Calculations on WMoSi4 (#65) with PBEsol+DMFT yield a maximum PM-phase persistent d-shell moment of 0.039 Bohr magnetons, a maximum equal-time d-shell moment of 1.661 Bohr magnetons and a quasiparticle mass renormalisation of 1.029. Calculations on TaVPt2 (P4/mmm) with PBEsol+DMFT yield a maximum PM-phase persistent d-shell moment of 0.420 Bohr magnetons, a maximum equal-time d-shell moment of 1.927 Bohr magnetons and a quasiparticle mass renormalisation of 1.254. Calculations on CdNiC2O6 (R-3) with PBEsol+DMFT yield a maximum PM-phase persistent d-shell moment of 1.878 Bohr magnetons and a maximum equal-time d-shell moment of 1.910 Bohr magnetons. Calculations on AlMn (#123) with PBEsol+DMFT yield a maximum PM-phase persistent d-shell moment of 1.959 Bohr magnetons and a maximum equal-time d-shell moment of 2.563 Bohr magnetons. With PBEsol+DMFT, we obtain for AlAgCo2 (#156) (uniaxially strained by +2% along [1-100]) a maximum PM-phase persistent d-shell moment of 1.301 Bohr magnetons, a maximum equal-time d-shell moment of 1.782 Bohr magnetons and a quasiparticle mass renormalisation of 3.026. Calculations on ZnPdHf4 (#65) with PBEsol+DMFT yield a maximum PM-phase persistent d-shell moment of 0.000 Bohr magnetons, a maximum equal-time d-shell moment of 0.781 Bohr magnetons and a quasiparticle mass renormalisation of 1.002. Calculations on Ag2Ni3Co (#10) (in the unit cell of CoNi3Cu2) with PBEsol+DMFT yield a maximum PM-phase persistent d-shell moment of 1.046 Bohr magnetons, a maximum equal-time d-shell moment of 1.634 Bohr magnetons and a quasiparticle mass renormalisation of 2.463. With PBEsol+DMFT, we obtain for CuNiLaSi (#186) a maximum PM-phase persistent d-shell moment of 0.052 Bohr magnetons, a maximum equal-time d-shell moment of 0.972 Bohr magnetons and a quasiparticle mass renormalisation of 1.096. With PBEsol+DMFT, we obtain for CuKCs2F6 double perovskite ((111) plane strained biaxially by -2.4%, remaining dimensions unchanged) a maximum PM-phase persistent d-shell moment of 1.790 Bohr magnetons and a maximum equal-time d-shell moment of 1.838 Bohr magnetons. Calculations on Ti5Pt3 (P-4m2) with PBEsol+DMFT yield a maximum PM-phase persistent d-shell moment of 0.159 Bohr magnetons, a maximum equal-time d-shell moment of 1.627 Bohr magnetons and a quasiparticle mass renormalisation of 1.171. With PBEsol+DMFT, we obtain for NbS2F2 (#2) a maximum PM-phase persistent d-shell moment of 0.029 Bohr magnetons and a maximum equal-time d-shell moment of 1.462 Bohr magnetons. Calculations on SnNi4Y (#65) with PBEsol+DMFT yield a maximum PM-phase persistent d-shell moment of 0.090 Bohr magnetons, a maximum equal-time d-shell moment of 1.003 Bohr magnetons and a quasiparticle mass renormalisation of 1.417. Calculations on Ti2ZrC (#12) with PBEsol+DMFT yield a maximum PM-phase persistent d-shell moment of 0.131 Bohr magnetons, a maximum equal-time d-shell moment of 1.595 Bohr magnetons and a quasiparticle mass renormalisation of 1.154. Calculations on Cu5Co (#12) with PBEsol+DMFT yield a maximum PM-phase persistent d-shell moment of 1.206 Bohr magnetons, a maximum equal-time d-shell moment of 1.667 Bohr magnetons and a quasiparticle mass renormalisation of 3.327. With PBEsol+DMFT, we obtain for Sr2PdAlGa2 (P-6m2) a maximum PM-phase persistent d-shell moment of 0.008 Bohr magnetons, a maximum equal-time d-shell moment of 0.608 Bohr magnetons and a quasiparticle mass renormalisation of 1.002. With PBEsol+DMFT, we obtain for Co2LaBSi (#107) a maximum PM-phase persistent d-shell moment of 0.095 Bohr magnetons, a maximum equal-time d-shell moment of 1.394 Bohr magnetons and a quasiparticle mass renormalisation of 1.163. Calculations on Pd6Te3Se (#146) with PBEsol+DMFT yield a maximum PM-phase persistent d-shell moment of 0.025 Bohr magnetons, a maximum equal-time d-shell moment of 0.757 Bohr magnetons and a quasiparticle mass renormalisation of 1.047. With PBEsol+DMFT, we obtain for TiSe2 (#227) a maximum PM-phase persistent d-shell moment of 0.037 Bohr magnetons and a maximum equal-time d-shell moment of 1.410 Bohr magnetons. Calculations on TiYB4 (#191) with PBEsol+DMFT yield a maximum PM-phase persistent d-shell moment of 0.009 Bohr magnetons, a maximum equal-time d-shell moment of 1.536 Bohr magnetons and a quasiparticle mass renormalisation of 1.042. Calculations on NiGeSb (#166) (in the unit cell of NiSnSb) with PBEsol+DMFT yield a maximum PM-phase persistent d-shell moment of 0.067 Bohr magnetons, a maximum equal-time d-shell moment of 0.994 Bohr magnetons and a quasiparticle mass renormalisation of 1.191. Calculations on CrFeCoSi (F-43m) with PBEsol+DMFT yield a maximum PM-phase persistent d-shell moment of 1.892 Bohr magnetons and a maximum equal-time d-shell moment of 2.591 Bohr magnetons. Calculations on NbScSi (#129) with PBEsol+DMFT yield a maximum PM-phase persistent d-shell moment of 0.104 Bohr magnetons, a maximum equal-time d-shell moment of 1.721 Bohr magnetons and a quasiparticle mass renormalisation of 1.034. Calculations on Mn5Si (Cmmm) (at 2 GPa) with PBEsol+DMFT yield a maximum PM-phase persistent d-shell moment of 2.341 Bohr magnetons and a maximum equal-time d-shell moment of 2.807 Bohr magnetons. With PBEsol+DMFT, we obtain for ZnPd2Sc3 (#123) a maximum PM-phase persistent d-shell moment of 0.000 Bohr magnetons, a maximum equal-time d-shell moment of 0.737 Bohr magnetons and a quasiparticle mass renormalisation of 1.004.